Computed values

Calculations on the fourth intermediate in the aqueous cleavage of the Si-N bond of Si(NH2)2-NH in the ring Si(NH2)2NH(SiH2NH)2 (a cluster model of silicon nitride) by HF (3 further explicit waters, etchant at 1 mol/L, associative path; at this point: adduct) with ωB97M-V/SMD//B3LYP-D4 yield a Wiberg bond index of the Si–N bond to the leaving group of 0.38, an IAO charge on the central Si atom of 1.77 e, a leaving N atom charge (IAO) of -0.96 e and a Wiberg bond order of the new Si–F bond of 0.48.
With ωB97M-V/SMD//B3LYP-D4, we obtain for the first transition state in the aqueous cleavage of the Si-N bond of SiH(NH2)2-NHSiH3 (a cluster model of hydrogen-rich nitride or polysilazane) by water (helped by H3PO4) (3 further explicit waters, etchant at 1 mol/L, associative path; at this point: Si-O forms) a Wiberg bond index of the Si–N bond to the leaving group of 0.82, an IAO charge on the central Si atom of 1.49 e, a leaving N atom charge (IAO) of -1.18 e and a WBI(Si–O, forming) of 0.16.
With ωB97M-V/SMD//B3LYP-D4, we obtain for the first intermediate of the wet-etch step in which aqueous H$_{2}$SO$_{4}$ breaks the Si-N bond of the silicon nitride cluster Si(NH$_{2}$)$_{2}$F-NHSiH$_{3}$ (3 further explicit waters, etchant at 1 mol/L, its parts already together, associative path; at this point: adduct) a Wiberg bond index of the Si–N bond to the leaving group of 0.82, an IAO charge on the central Si atom of 1.83 e, a leaving N atom charge (IAO) of -1.18 e and a Wiberg bond order of the new Si–O bond of 0.42.
Calculations on the intermediate in the aqueous cleavage of the Si-N bond of SiF3-NHSiH3 (a cluster model of silicon nitride) by F⁻ (no further explicit waters, etchant at 1 mol/L, associative path; at this point: adduct) with ωB97M-V/SMD//B3LYP-D4 yield a Wiberg bond index of the Si–N bond to the leaving group of 0.77, an IAO charge on the central Si atom of 2.00 e and a leaving N atom charge (IAO) of -1.20 e.
With ωB97M-V/SMD//B3LYP-D4, we obtain for the third transition state in the aqueous cleavage of the Si-N bond of Si(NH2)F2-N(SiH3)2 (a cluster model of silicon nitride) by HF2⁻ (3 further explicit waters, etchant at 1 mol/L, associative path; at this point: Si-O forms) a Wiberg bond index of the Si–N bond to the leaving group of 0.70, an IAO charge on the central Si atom of 1.94 e, a leaving N atom charge (IAO) of -1.34 e and a WBI(Si–O, forming) of 0.06.
Calculations on TS3 for Si–N cleavage in Si(NHSiH$_{3}$)(NH$_{2}$)$_{2}$-NHSiH$_{3}$ (Si3N4 cluster model) by HF in water (3 further explicit waters, etchant at 1 mol/L, associative path; at this point: H transfer) with ωB97M-V/SMD//B3LYP-D4 yield a Wiberg bond index of the Si–N bond to the leaving group of 0.42, an IAO charge on the central Si atom of 1.76 e and a leaving N atom charge (IAO) of -0.95 e.
With ωB97M-V/SMD//B3LYP-D4, we obtain for the second transition state in the aqueous cleavage of the Si-N bond of Si(NH2)2F-NHSiH3 (a cluster model of silicon nitride) by acid hydrolysis with H3O⁺ (no further explicit waters, etchant at 1 mol/L, associative path; at this point: H transfer) a Wiberg bond index of the Si–N bond to the leaving group of 0.52, an IAO charge on the central Si atom of 1.89 e and a leaving N atom charge (IAO) of -1.09 e.
With ωB97M-V/SMD//B3LYP-D4, we obtain for the fourth transition state in the aqueous cleavage of the Si-N bond of Si(NH2)2F-NHSiH3 (a cluster model of silicon nitride) by water (6 further explicit waters, in pure water, associative path; at this point: H transfer) a Wiberg bond index of the Si–N bond to the leaving group of 0.56, an IAO charge on the central Si atom of 1.82 e and a leaving N atom charge (IAO) of -1.04 e.
Calculations on the third intermediate in the aqueous cleavage of the Si-N bond of Si(NH2)2(OH)-N(SiH3)2 (a cluster model of silicon nitride) by HF (3 further explicit waters, etchant at 1 mol/L, associative path; at this point: adduct) with ωB97M-V/SMD//B3LYP-D4 yield a Wiberg bond index of the Si–N bond to the leaving group of 0.59, an IAO charge on the central Si atom of 1.79 e, a leaving N atom charge (IAO) of -1.32 e and a Wiberg bond order of the new Si–F bond of 0.47.
Calculations on the third transition state in the aqueous cleavage of the Si-N bond of Si(NHSiH3)3-NH2 (a cluster model of silicon nitride) by water (helped by ethylenediamine) (3 further explicit waters, etchant at 1 mol/L, associative path; at this point: Si-N breaks) with ωB97M-V/SMD//B3LYP-D4 yield a Wiberg bond index of the Si–N bond to the leaving group of 0.18, an IAO charge on the central Si atom of 1.73 e and a leaving N atom charge (IAO) of -0.81 e.
With ωB97M-V/SMD//B3LYP-D4, we obtain for the first intermediate in the aqueous cleavage of the Si-N bond of Si(NHSiH3)3-NH2 (a cluster model of silicon nitride) by water (helped by H3PO4) (3 further explicit waters, etchant at 1 mol/L, associative path; at this point: adduct) a Wiberg bond index of the Si–N bond to the leaving group of 0.40, an IAO charge on the central Si atom of 1.70 e, a leaving N atom charge (IAO) of -0.76 e and a Wiberg bond order of the new Si–O bond of 0.46.
Calculations on the third intermediate in the aqueous cleavage of the Si-N bond of Si(NH2)F2-N(SiH3)2 (a cluster model of silicon nitride) by HF (3 further explicit waters, etchant at 1 mol/L, associative path; at this point: adduct) with ωB97M-V/SMD//B3LYP-D4 yield a Wiberg bond index of the Si–N bond to the leaving group of 0.44, an IAO charge on the central Si atom of 1.91 e, a leaving N atom charge (IAO) of -1.09 e and a Wiberg bond order of the new Si–O bond of 0.59.